ordered In0.5Al0.5P (P-4m2, no. 115), chromium on the indium site by DD-RSH-CAM → nearest-neighbour Cr–P distance, charge state 0 2.42 Å, magnitude of the Cr displacement from its lattice site for defect charge 0 0.03 Å, nearest-neighbour Cr–P distance, charge state -1 2.45 Å, magnitude of the Cr displacement from its lattice site for defect charge -1 0.02 Å